Calculated properties

rhombohedral nickel molybdenum fluoride (NiMoF₆) (R3̄), uniaxial strain ε = +2.4% along [0001] | evGW@r2SCAN | calculated smallest direct gap 4.528 eV
monoclinic PbN₃Cl (P2₁/m) | GW (G0W0@r2SCAN) | calculated smallest direct gap 4.437 eV | median energy of the optical transitions 7.165 eV
Na2PtF6 (P-3m1) | PBEsol | calculated smallest direct gap 2.368 eV
hexagonal potassium copper selenide (KCuSe) (P6₃/mmc) | HSE12 | calculated smallest direct gap 1.708 eV | median energy of the optical transitions 5.902 eV
LiYbTe2 (R-3m) | HSE06 (remark: 4f levels left out) | calculated smallest direct gap 3.093 eV | hole mass (harmonic mean over directions) 0.357 m_e | shear modulus (Hill average) 21.80 GPa | Young's modulus (Hill average) 54.82 GPa | elastic constant C11 76.93 GPa | elastic constant C12 19.68 GPa
rhombohedral SnAsS₃ (R3̄) | TPSSh | calculated smallest direct gap 1.574 eV
orthorhombic Pb₃SnSe₃Te (Amm2), -3% biaxial strain parallel to (001), zero out-of-plane strain | CAM-B3LYP (remark: doubtful: the run may have ended in a false, metastable or unconverged electronic or spin state) | calculated smallest direct gap 0.966 eV
triclinic AsF₄ (P1) | DD-RSH-CAM | calculated smallest direct gap 10.16 eV
Li3POSe3 (Cm) | HSE06 | calculated smallest direct gap 3.548 eV
cubic zirconium titanium selenide (Zr₃TiSe₈) (P4̄3m) | HSE12 | calculated smallest direct gap 1.345 eV
monoclinic Bi₃SbO₂S₄ (Cm), under an applied pressure of 6 GPa | GLLB-SC | calculated smallest direct gap 1.903 eV
KAlTe2 (I4/mcm) | DD-r2SCANH | calculated smallest direct gap 3.053 eV
monoclinic Ba₂PbTeO₆ (C2/m) | HSE06 (remark: doubtful: two programs disagree under PBEsol) | calculated smallest direct gap 4.085 eV
monoclinic Si₂H₇NS (Cc), +1.5% (001) biaxial strain | r2SCAN+rVV10 | calculated smallest direct gap 3.343 eV
monoclinic Ge₃Si (P2₁/m), -2% (001) biaxial strain | HSE06 | calculated smallest direct gap 0.374 eV
orthorhombic LaTiNO₂ (I2₁2₁2₁), +3% (001) biaxial strain | PBE0 | calculated smallest direct gap 3.037 eV
PbZn3Se2Te2 (Pmm2) | PBEsol | calculated smallest direct gap 1.167 eV
InGaCl6 (C2) | rev-vdW-DF2 | calculated smallest direct gap 3.420 eV
R-diniobium pentoxide, -0.75% (100) biaxial strain | HSE06 | calculated smallest direct gap 4.485 eV | hole mass (harmonic mean over directions) 1.849 m_e; vs experiment: unstrained Nb2O5 (orthorhombic, Pbam): band gap 3.5 eV
trigonal Ga₇AlSe₅S₃ (P3m1) | LDA | calculated smallest direct gap 1.107 eV
MgHgZn8Se6Te4 (C2) | r2SCAN | calculated smallest direct gap 1.273 eV
cubic NaBaTiBiO₆ (F4̄3m) | HSE06 | calculated smallest direct gap 2.377 eV
rhombohedral MgZnSSe (R3m), +1% (101̄0) biaxial strain | PBEsol | calculated smallest direct gap 1.758 eV
monoclinic rubidium silver cadmium sulfide (RbAgCdS₂) (P2/c) | OFR2 | calculated smallest direct gap 2.063 eV
monoclinic yttrium aluminum indium nitride (Y₃Al₃In₂N₈) (P2/m), constrained to the Y₃Sc₃In₂N₈ lattice | HSE06 | calculated smallest direct gap 2.633 eV
La3In3Se2S4 (P1) | PBEsol | calculated smallest direct gap 1.063 eV
monoclinic copper indium aluminum oxide (Cu₂InAlO₄) (P2/m) | HSE06 | calculated smallest direct gap 2.666 eV
Ag2MgSiSeTe3 (Cm) | HSE06 | calculated smallest direct gap 1.415 eV
triclinic C₁₀H₂₀MgO₁₂ (P1̄), under an applied pressure of 0.5 GPa | LDA | calculated smallest direct gap 2.965 eV
tetragonal NaLiRaSnSe₄ (I4̄), -2.4% biaxial strain parallel to (001), zero out-of-plane strain | HSE06 | calculated smallest direct gap 3.025 eV | median energy of the optical transitions 6.553 eV | energy relative to the unstrained cell 9.555 meV/atom | mean in-plane stress, positive in tension -2.270 GPa
C10H12N2 (Cc), at 2 GPa | GW (G0W0@r2SCAN) | calculated smallest direct gap 4.944 eV
tetragonal Ca₄SbS₂Cl (I4/mmm), constrained to the Ca₄AsS₂Cl lattice | HSE06 | calculated smallest direct gap 1.822 eV | shear modulus (Hill average) 35.40 GPa | Young's modulus (Hill average) 88.56 GPa | elastic constant C11 147.5 GPa | elastic constant C12 23.00 GPa | elastic constant C13 21.74 GPa